With binary-encounter-Bethe (BEB) theory on G0W0 levels//ωB97X-D3(BJ), we obtain for gaseous InF3(thf) (name: trifluoro(tetrahydrofuran)indium) (remark: not checked against measurements) an ionization rate constant K_iz for Maxwellian electrons at T_e = 2 eV of 1.2e-16 m³/s, an ionization rate constant K_iz for Maxwellian electrons at T_e = 3 eV of 1.6e-15 m³/s, an ionization rate constant K_iz for Maxwellian electrons at T_e = 5 eV of 1.5e-14 m³/s and an ionization rate constant K_iz for Maxwellian electrons at T_e = 10 eV of 9.7e-14 m³/s. Calculations on gaseous Zr(NMe2)2(OH)2 (name: bis(dimethylamido)dihydroxozirconium) with binary-encounter-Bethe (BEB) theory on G0W0 levels//ωB97X-D3(BJ) (remark: not checked against measurements) yield an ionization rate constant K_iz for Maxwellian electrons at T_e = 2 eV of 9.8e-16 m³/s, an ionization rate constant K_iz for Maxwellian electrons at T_e = 3 eV of 6.6e-15 m³/s, an ionization rate constant K_iz for Maxwellian electrons at T_e = 5 eV of 3.9e-14 m³/s and an ionization rate constant K_iz for Maxwellian electrons at T_e = 10 eV of 1.9e-13 m³/s. Calculations on gaseous MoHF2 (name: difluorohydridomolybdenum) with binary-encounter-Bethe (BEB) theory on G0W0 levels//ωB97X-D3(BJ) (remark: not checked against measurements) yield an ionization rate constant K_iz for Maxwellian electrons at T_e = 2 eV of 1.8e-16 m³/s, an ionization rate constant K_iz for Maxwellian electrons at T_e = 3 eV of 1.5e-15 m³/s, an ionization rate constant K_iz for Maxwellian electrons at T_e = 5 eV of 9.4e-15 m³/s and an ionization rate constant K_iz for Maxwellian electrons at T_e = 10 eV of 5e-14 m³/s. With binary-encounter-Bethe (BEB) theory on G0W0 levels//ωB97X-D3(BJ), we obtain for gaseous SnH2(NH3) (name: amminedihydridotin) (remark: not checked against measurements) an ionization rate constant K_iz for Maxwellian electrons at T_e = 2 eV of 1.1e-15 m³/s, an ionization rate constant K_iz for Maxwellian electrons at T_e = 3 eV of 5.9e-15 m³/s, an ionization rate constant K_iz for Maxwellian electrons at T_e = 5 eV of 2.6e-14 m³/s and an ionization rate constant K_iz for Maxwellian electrons at T_e = 10 eV of 9.5e-14 m³/s. With binary-encounter-Bethe (BEB) theory on G0W0 levels//ωB97X-D3(BJ), we obtain for gaseous As(O)H2 (name: dihydridooxoarsenic) (remark: not checked against measurements) an ionization rate constant K_iz for Maxwellian electrons at T_e = 2 eV of 1.4e-16 m³/s, an ionization rate constant K_iz for Maxwellian electrons at T_e = 3 eV of 1.2e-15 m³/s, an ionization rate constant K_iz for Maxwellian electrons at T_e = 5 eV of 8.2e-15 m³/s and an ionization rate constant K_iz for Maxwellian electrons at T_e = 10 eV of 4.3e-14 m³/s. With binary-encounter-Bethe (BEB) theory on G0W0 levels//ωB97X-D3(BJ), we obtain for gaseous MnH(CO) (name: carbonylhydridomanganese) (remark: not checked against measurements) an ionization rate constant K_iz for Maxwellian electrons at T_e = 2 eV of 4.1e-16 m³/s, an ionization rate constant K_iz for Maxwellian electrons at T_e = 3 eV of 2.4e-15 m³/s, an ionization rate constant K_iz for Maxwellian electrons at T_e = 5 eV of 1.2e-14 m³/s and an ionization rate constant K_iz for Maxwellian electrons at T_e = 10 eV of 5.6e-14 m³/s. Calculations on gaseous GeCl2(NHMe2) (name: dichloro(dimethylamine)germanium) with binary-encounter-Bethe (BEB) theory on G0W0 levels//ωB97X-D3(BJ) (remark: not checked against measurements) yield an ionization rate constant K_iz for Maxwellian electrons at T_e = 2 eV of 6.2e-16 m³/s, an ionization rate constant K_iz for Maxwellian electrons at T_e = 3 eV of 4.8e-15 m³/s, an ionization rate constant K_iz for Maxwellian electrons at T_e = 5 eV of 3e-14 m³/s and an ionization rate constant K_iz for Maxwellian electrons at T_e = 10 eV of 1.5e-13 m³/s. With binary-encounter-Bethe (BEB) theory on G0W0 levels//ωB97X-D3(BJ), we obtain for gaseous ZrCp2Me2 (name: bis(cyclopentadienyl)dimethylzirconium) (remark: not checked against measurements) an ionization rate constant K_iz for Maxwellian electrons at T_e = 2 eV of 1.6e-15 m³/s, an ionization rate constant K_iz for Maxwellian electrons at T_e = 3 eV of 1.1e-14 m³/s, an ionization rate constant K_iz for Maxwellian electrons at T_e = 5 eV of 6e-14 m³/s and an ionization rate constant K_iz for Maxwellian electrons at T_e = 10 eV of 2.8e-13 m³/s. Calculations on gaseous SiFClI (name: chlorofluoroiodosilyl radical) with binary-encounter-Bethe (BEB) theory on G0W0 levels//ωB97X-D3(BJ) (remark: not checked against measurements) yield an ionization rate constant K_iz for Maxwellian electrons at T_e = 2 eV of 4e-16 m³/s, an ionization rate constant K_iz for Maxwellian electrons at T_e = 3 eV of 3.2e-15 m³/s, an ionization rate constant K_iz for Maxwellian electrons at T_e = 5 eV of 2e-14 m³/s and an ionization rate constant K_iz for Maxwellian electrons at T_e = 10 eV of 9.5e-14 m³/s. With binary-encounter-Bethe (BEB) theory on G0W0 levels//ωB97X-D3(BJ), we obtain for gaseous FeO (name: iron monoxide) (remark: not checked against measurements) an ionization rate constant K_iz for Maxwellian electrons at T_e = 2 eV of 3e-16 m³/s, an ionization rate constant K_iz for Maxwellian electrons at T_e = 3 eV of 2e-15 m³/s, an ionization rate constant K_iz for Maxwellian electrons at T_e = 5 eV of 1.1e-14 m³/s and an ionization rate constant K_iz for Maxwellian electrons at T_e = 10 eV of 4.7e-14 m³/s. With binary-encounter-Bethe (BEB) theory on G0W0 levels//ωB97X-D3(BJ), we obtain for gaseous Zr(NMe2)3(OSiH3) (name: tris(dimethylamido)(siloxo)zirconium) (remark: not checked against measurements) an ionization rate constant K_iz for Maxwellian electrons at T_e = 2 eV of 1.3e-15 m³/s, an ionization rate constant K_iz for Maxwellian electrons at T_e = 3 eV of 9.2e-15 m³/s, an ionization rate constant K_iz for Maxwellian electrons at T_e = 5 eV of 5.4e-14 m³/s and an ionization rate constant K_iz for Maxwellian electrons at T_e = 10 eV of 2.7e-13 m³/s. Calculations on gaseous Si2F6 (name: hexafluorodisilane) with binary-encounter-Bethe (BEB) theory on G0W0 levels//ωB97X-D3(BJ) (remark: not checked against measurements) yield an ionization rate constant K_iz for Maxwellian electrons at T_e = 2 eV of 2.2e-17 m³/s, an ionization rate constant K_iz for Maxwellian electrons at T_e = 3 eV of 3.9e-16 m³/s, an ionization rate constant K_iz for Maxwellian electrons at T_e = 5 eV of 4.9e-15 m³/s and an ionization rate constant K_iz for Maxwellian electrons at T_e = 10 eV of 4.2e-14 m³/s. Calculations on gaseous As(OH)2 (name: dihydroxoarsenic) with binary-encounter-Bethe (BEB) theory on G0W0 levels//ωB97X-D3(BJ) (remark: not checked against measurements) yield an ionization rate constant K_iz for Maxwellian electrons at T_e = 2 eV of 3.2e-16 m³/s, an ionization rate constant K_iz for Maxwellian electrons at T_e = 3 eV of 2e-15 m³/s, an ionization rate constant K_iz for Maxwellian electrons at T_e = 5 eV of 1.1e-14 m³/s and an ionization rate constant K_iz for Maxwellian electrons at T_e = 10 eV of 5.4e-14 m³/s. Calculations on gaseous MnCp(CO)(OH2) (name: aqua(carbonyl)(cyclopentadienyl)manganese) with binary-encounter-Bethe (BEB) theory on G0W0 levels//ωB97X-D3(BJ) (remark: not checked against measurements; a ground state's spin is unsure) yield an ionization rate constant K_iz for Maxwellian electrons at T_e = 2 eV of 1.5e-15 m³/s, an ionization rate constant K_iz for Maxwellian electrons at T_e = 3 eV of 7.5e-15 m³/s, an ionization rate constant K_iz for Maxwellian electrons at T_e = 5 eV of 3.6e-14 m³/s and an ionization rate constant K_iz for Maxwellian electrons at T_e = 10 eV of 1.6e-13 m³/s. With binary-encounter-Bethe (BEB) theory on G0W0 levels//ωB97X-D3(BJ), we obtain for gaseous NbO(NH2)3 (name: triamidooxoniobium) (remark: not checked against measurements; a structure keeps a stray imaginary mode) an ionization rate constant K_iz for Maxwellian electrons at T_e = 2 eV of 4.6e-16 m³/s, an ionization rate constant K_iz for Maxwellian electrons at T_e = 3 eV of 3.5e-15 m³/s, an ionization rate constant K_iz for Maxwellian electrons at T_e = 5 eV of 2.2e-14 m³/s and an ionization rate constant K_iz for Maxwellian electrons at T_e = 10 eV of 1.1e-13 m³/s. With binary-encounter-Bethe (BEB) theory on G0W0 levels//ωB97X-D3(BJ), we obtain for gaseous SiH2(OMe) (name: dihydrido(methoxo)silicon) (remark: not checked against measurements) an ionization rate constant K_iz for Maxwellian electrons at T_e = 2 eV of 3.1e-16 m³/s, an ionization rate constant K_iz for Maxwellian electrons at T_e = 3 eV of 2.1e-15 m³/s, an ionization rate constant K_iz for Maxwellian electrons at T_e = 5 eV of 1.3e-14 m³/s and an ionization rate constant K_iz for Maxwellian electrons at T_e = 10 eV of 6.3e-14 m³/s. With binary-encounter-Bethe (BEB) theory on G0W0 levels//ωB97X-D3(BJ), we obtain for gaseous Si(NHtBu)2 (name: bis(tert-butylamido)silicon) (remark: not checked against measurements) an ionization rate constant K_iz for Maxwellian electrons at T_e = 2 eV of 1.1e-15 m³/s, an ionization rate constant K_iz for Maxwellian electrons at T_e = 3 eV of 7.8e-15 m³/s, an ionization rate constant K_iz for Maxwellian electrons at T_e = 5 eV of 4.7e-14 m³/s and an ionization rate constant K_iz for Maxwellian electrons at T_e = 10 eV of 2.3e-13 m³/s. With binary-encounter-Bethe (BEB) theory on G0W0 levels//ωB97X-D3(BJ), we obtain for gaseous SnFI (name: fluoroiodotin) (remark: not checked against measurements) an ionization rate constant K_iz for Maxwellian electrons at T_e = 2 eV of 5.2e-16 m³/s, an ionization rate constant K_iz for Maxwellian electrons at T_e = 3 eV of 3.7e-15 m³/s, an ionization rate constant K_iz for Maxwellian electrons at T_e = 5 eV of 2.1e-14 m³/s and an ionization rate constant K_iz for Maxwellian electrons at T_e = 10 eV of 9.1e-14 m³/s. Calculations on gaseous ScCl2(NiPr2) (name: dichloro(diisopropylamido)scandium) with binary-encounter-Bethe (BEB) theory on G0W0 levels//ωB97X-D3(BJ) (remark: not checked against measurements) yield an ionization rate constant K_iz for Maxwellian electrons at T_e = 2 eV of 7.4e-16 m³/s, an ionization rate constant K_iz for Maxwellian electrons at T_e = 3 eV of 6.1e-15 m³/s, an ionization rate constant K_iz for Maxwellian electrons at T_e = 5 eV of 4.1e-14 m³/s and an ionization rate constant K_iz for Maxwellian electrons at T_e = 10 eV of 2.1e-13 m³/s. Calculations on gaseous HfH3Cl (name: chlorotrihydridohafnium) with binary-encounter-Bethe (BEB) theory on G0W0 levels//ωB97X-D3(BJ) (remark: not checked against measurements) yield an ionization rate constant K_iz for Maxwellian electrons at T_e = 2 eV of 2.2e-16 m³/s, an ionization rate constant K_iz for Maxwellian electrons at T_e = 3 eV of 2.1e-15 m³/s, an ionization rate constant K_iz for Maxwellian electrons at T_e = 5 eV of 1.5e-14 m³/s and an ionization rate constant K_iz for Maxwellian electrons at T_e = 10 eV of 7.3e-14 m³/s. Calculations on gaseous CoMe(CO)4 (name: tetracarbonyl(methyl)cobalt) with binary-encounter-Bethe (BEB) theory on G0W0 levels//ωB97X-D3(BJ) (remark: not checked against measurements) yield an ionization rate constant K_iz for Maxwellian electrons at T_e = 2 eV of 4.1e-16 m³/s, an ionization rate constant K_iz for Maxwellian electrons at T_e = 3 eV of 2.9e-15 m³/s, an ionization rate constant K_iz for Maxwellian electrons at T_e = 5 eV of 1.9e-14 m³/s and an ionization rate constant K_iz for Maxwellian electrons at T_e = 10 eV of 1.1e-13 m³/s. Calculations on gaseous SiCl3(NEt2) (name: trichloro(diethylamino)silane) with binary-encounter-Bethe (BEB) theory on G0W0 levels//ωB97X-D3(BJ) (remark: not checked against measurements) yield an ionization rate constant K_iz for Maxwellian electrons at T_e = 2 eV of 4.6e-16 m³/s, an ionization rate constant K_iz for Maxwellian electrons at T_e = 3 eV of 4.4e-15 m³/s, an ionization rate constant K_iz for Maxwellian electrons at T_e = 5 eV of 3.2e-14 m³/s and an ionization rate constant K_iz for Maxwellian electrons at T_e = 10 eV of 1.8e-13 m³/s.